Within DFT-r2SCAN, O on N's site next to interstitial H in beta-Si3N4 in P63/m (on the N site with 3 Si neighbours at a mean 1.73 Å, net spin 1 μB at charge -1 and 0 μB at charge -2, in a metastable form at charge -2) (remark: one charge is never the lowest (negative U); the pair isn't bound at some charges; such values missed their lab check) is found to have a relaxation energy (charge -1, from the geometry of charge -2) of 2.03 eV, a Huang Rhys factor (charge -1, from the geometry of charge -2) of 43, an effective phonon energy (charge -1, along the -1/-2 configuration coordinate) of 45 meV, an effective phonon energy (charge -2, along the -1/-2 configuration coordinate) of 52 meV and an emission width at 0 K (hole capture at charge -2) of 0.80 eV. Ge on Si's site next to interstitial Si in diamond cubic Si in Fd-3m (net spin 1 μB at charge +1 and 0 μB at charge 0, in a metastable form at charge 0) was studied in HISS (remark: one charge is never the lowest (negative U); it has rearranged away from the named sites; such values missed their lab check), where its relaxation energy (charge +1, from the geometry of charge 0) equals 0.40 eV and its relaxation energy (charge 0, from the geometry of charge +1) equals 0.24 eV.